DFT results

| formula | system | functional | remark | segregation energy ΔE_seg from a bulk Mo substitutional site (negative if bound) [eV] |
|---|---|---|---|---|
| nickel solute at the Σ3[1-10](111) symmetrical tilt grain boundary in body-centered cubic molybdenum | substituting on the most open Mo site, one solute atom per 0.69 nm² | r2SCAN | this method missed its lab check | -0.62 |